{"compound": "ZrO2:Y (Pca2₁, 6.25% cation-site substitution, 1.56% of O sites vacant for charge balance)", "system": "(111) epitaxial film, -1% biaxial strain, alloy modeled by one Zr30Y2O63 SQS", "method": "LDA", "remark": "not checked against measurements", "cell length a [Å]": 5.194, "b [Å]": 5.015, "c-axis lattice parameter [Å]": 5.053}
{"compound": "zinc blende Al0.67Sc0.33N co-doped with 2.08% Ca and 2.08% Hf on the cation sites", "system": "stress-free, Al30Sc16HfCaN48 SQS supercell, one configuration", "method": "r2SCAN+rVV10", "remark": "not checked against measurements", "cell length a [Å]": 4.560}
{"compound": "zinc blende GaN co-doped with 8.33% Zn and 8.33% Zr on the cation sites", "system": "stress-free, Ga40Zn4Zr4N48 SQS supercell, one configuration", "method": "LDA", "remark": "not checked against measurements", "cell length a [Å]": 4.502}
{"compound": "Gd-doped wurtzite AlN with Gd on 16.7% of cation sites", "system": "(0001) epitaxial film, +1% biaxial strain, alloy modeled by one Al40Gd8N48 SQS", "method": "r2SCAN", "remark": "not checked against measurements", "cell length a [Å]": 3.265, "c-axis lattice parameter [Å]": 5.076}
{"compound": "anatase TiO2:Pb (2 Pb replacing Ti, 2 O vacancies, 8-formula-unit cell)", "system": "most stable ordering identified (P-1), optimized at zero stress, undistorted anatase axes labeled so that a ≤ b", "method": "LDA", "remark": "not checked against measurements; the anatase cell is probably only metastable", "a-axis length [Å]": 3.639, "lattice constant b [Å]": 3.886, "c-axis lattice constant [Å]": 10.794, "formula-unit volume [Å3]": 37.78, "maximum deviation of the cell angles from 90° [°]": 6.8}
{"compound": "12-formula-unit anatase TiO2 cell containing 2 Nd_Ti and 1 oxygen vacancy (V_O)", "system": "most stable of the configurations tested, unstressed, P1 space group, axes in the ideal anatase setting with a ≤ b", "method": "PBEsol", "remark": "not checked against measurements; the anatase cell is partly reconstructed", "a-axis length [Å]": 3.540, "lattice constant b [Å]": 3.671, "c-axis lattice constant [Å]": 11.230, "formula-unit volume [Å3]": 36.32, "maximum deviation of the cell angles from 90° [°]": 4.1}
{"compound": "TiO2:Ga,Sb (rutile, 1 Ga_Ti + 1 Sb_Ti in 8 f.u.)", "system": "lowest-energy ordering found, stress-free Imm2 structure, ideal rutile setting with a ≤ b", "method": "LDA", "remark": "not checked against measurements", "a-axis length [Å]": 4.566, "lattice constant b [Å]": 4.566, "c-axis lattice constant [Å]": 2.947, "formula-unit volume [Å3]": 30.73, "maximum deviation of the cell angles from 90° [°]": 0.2}
{"compound": "Dy-doped wurtzite GaN with Dy on 4.17% of cation sites", "system": "stress-free, Ga46Dy2N48 SQS supercell, one configuration", "method": "r2SCAN", "remark": "not checked against measurements", "cell length a [Å]": 3.209, "c-axis lattice parameter [Å]": 5.211}
{"compound": "boron-doped GaN, hexagonal BN-like polymorph with planarity enforced, 4.17% cation-site doping", "system": "lattice-matched in plane to wurtzite (0001), biaxially strained by +3%, one SQS supercell (Ga46B2N48)", "method": "r2SCAN", "remark": "not checked against measurements", "cell length a [Å]": 3.252, "c-axis lattice parameter [Å]": 4.902}
{"compound": "boron-doped Al0.75Sc0.25N, hexagonal BN-like polymorph with planarity enforced, 8.33% cation-site doping", "system": "lattice-matched in plane to wurtzite (0001), biaxially strained by 0%, one SQS supercell (Al32Sc12B4N48)", "method": "r2SCAN+rVV10", "remark": "not checked against measurements", "cell length a [Å]": 3.206, "c-axis lattice parameter [Å]": 4.557}
{"compound": "perovskite SrTiO3 with 1 Na for Sr and 1 F for O in 8 formula units", "system": "lowest arrangement found, stress-free, space group Cm, pseudocubic axes a ≤ b ≤ c", "method": "PBEsol", "remark": "not checked against measurements", "a-axis length [Å]": 3.888, "lattice constant b [Å]": 3.888, "c-axis lattice constant [Å]": 3.892, "formula-unit volume [Å3]": 58.85, "mean octahedron–anion–octahedron bond angle [°]": 168.9, "maximum deviation of the cell angles from 90° [°]": 0.1}
{"compound": "TiO2 (anatase)", "system": "(001) film clamped to the lattice of LaNiO3, space group I41/amd, the ideal anatase cell's axes a ≤ b", "method": "PBEsol", "remark": "not checked against measurements", "a-axis length [Å]": 3.796, "lattice constant b [Å]": 3.796, "c-axis lattice constant [Å]": 9.456, "formula-unit volume [Å3]": 34.06}